Compound  Case  Functional  Remark  Result
OH-terminated amorphous SiO2 (4.1 OH nm⁻²)  reaction [C11H19O2]* + MoCl5 → Cl* + [C11H19O2]MoCl4* at a full inhibitor layer of 2,2,6,6-tetramethyl-3,5-heptanedione (enol) (bound by Hthd + OH* → C11H19O2* + H2O; 1.4 per nm²), less one molecule per cell,, supercell area 1.45 nm², p_gas = 10 Pa  transition-state theory on HSE06-D3(BJ)//r2SCAN+rVV10  not checked against measurements; from a constrained structure, not a true saddle; one patch of a glass that a learned potential made; the final products' energy is unknown; the slab has a lower form; with estimated vibrations  log10 of the net rate per site in s⁻¹, ignoring competing reactions (250 °C) -30.7; log10 of the net rate per site in s⁻¹, ignoring competing reactions (400 °C) -24.0; log10 of the net rate per site in s⁻¹, ignoring competing reactions (550 °C) -19.7
amorphous Si3N4 with 4.3 NH2 and 4.3 NH per nm²  reaction N-H* + Ru(PhEt)(Et-chd) → N-Ru(Et-chd)(PhEt·H)* (Ru(PhEt)(Et-chd) = (1-ethyl-1,4-cyclohexadiene)(ethylbenzene)ruthenium) at a full inhibitor layer of acetylacetone (enol) (bound by Hacac + NH2* → C5H7O2* + NH3; 3.4 per nm²), 1.16 nm² cell, gas at 10 Pa  transition-state theory on r2SCAN+rVV10  not checked against measurements; crowded by its periodic images; from a constrained structure, not a true saddle; its edge-sharing tetrahedra may be unusually reactive; one patch of a glass that a learned potential made; the final products' energy is unknown; the slab has a lower form; with estimated vibrations  log10 of the net rate per site in s⁻¹, ignoring competing reactions (150 °C) -89.4; log10 of the net rate per site in s⁻¹, ignoring competing reactions (250 °C) -72.8; log10 of the net rate per site in s⁻¹, ignoring competing reactions (350 °C) -61.5
OH-terminated amorphous HfO2 (6.7 OH nm⁻²)  reaction C3H9Si* + H2O → C3H10OSi + H* at a full inhibitor layer of (dimethylamino)trimethylsilane (bound by SiMe3(NMe2) + H* → SiC3H9* + C2H7N; 2.5 per nm²), supercell area 1.19 nm², p_gas = 10 Pa  transition-state theory on r2SCAN+rVV10  this method missed its lab check on layers' densities and losses; a higher saddle may lie on the way; one patch of a glass that a learned potential made; with estimated vibrations  log10 of the net rate per site in s⁻¹, ignoring competing reactions (150 °C) -8.9; log10 of the net rate per site in s⁻¹, ignoring competing reactions (250 °C) -7.1; log10 of the net rate per site in s⁻¹, ignoring competing reactions (350 °C) -5.9; log10 of the net rate per site in s⁻¹, ignoring competing reactions (450 °C) -5.0
W(110) + (2×1)-O(3-fold hollow) at θ = 1/2  reaction HfCp(NMe2)3 → C11H22HfN3* + H* (by C-H scission, on the surface's metal atoms; HfCp(NMe2)3 = (cyclopentadienyl)tris(dimethylamido)hafnium), supercell area 1.13 nm², p_gas = 10 Pa  transition-state theory on r2SCAN+rVV10  this method missed its lab check on sticking probabilities; assumes that the H is carried off; crowded by its periodic images; with estimated vibrations  log10 of the net rate per site in s⁻¹, ignoring competing reactions (150 °C) 2.3; log10 of the net rate per site in s⁻¹, ignoring competing reactions (250 °C) 2.1; log10 of the net rate per site in s⁻¹, ignoring competing reactions (350 °C) 0.6; log10 of the net rate per site in s⁻¹, ignoring competing reactions (450 °C) -0.4
clean Ru(0001) surface  reaction RuO4 → RuO3* + O* at a full inhibitor layer of butanethiol (bound by BuSH → C4H9S* + ½ H2; 5.7 per nm²), supercell area 1.57 nm², p_gas = 10 Pa  transition-state theory on rev-vdW-DF2//r2SCAN+rVV10  not checked against measurements; each molecule is taken to wait as the bound ion; from a constrained structure, not a true saddle; the adsorbed precursor is ionized, so this holds only at about one per cell; the inhibitors move aside, over an unknown barrier; the rate leaves out the wait in a deeper state, so may be far too fast; the top may be a constrained point on the way into the layer; with estimated vibrations  log10 of the net rate per site in s⁻¹, ignoring competing reactions (150 °C) -7.1; log10 of the net rate per site in s⁻¹, ignoring competing reactions (250 °C) -5.6; log10 of the net rate per site in s⁻¹, ignoring competing reactions (350 °C) -4.6
OH-terminated amorphous Al2O3 (7.2 OH nm⁻²)  reaction O-H* + Ti(NMe2)4 → O-Ti(NMe2)3* + HNMe2 (Ti(NMe2)4 = tetrakis(dimethylamido)titanium), supercell area 1.11 nm², p_gas = 10 Pa  transition-state theory on HSE06-D3(BJ)//r2SCAN+rVV10  r2SCAN+rVV10 missed its lab check on sticking probabilities; one patch of a glass that a learned potential made; other bonds change too; the slab has a lower form  log10 of the net rate per site in s⁻¹, ignoring competing reactions (150 °C) 4.2; log10 of the net rate per site in s⁻¹, ignoring competing reactions (250 °C) 3.9; log10 of the net rate per site in s⁻¹, ignoring competing reactions (350 °C) 2.4; log10 of the net rate per site in s⁻¹, ignoring competing reactions (450 °C) 1.1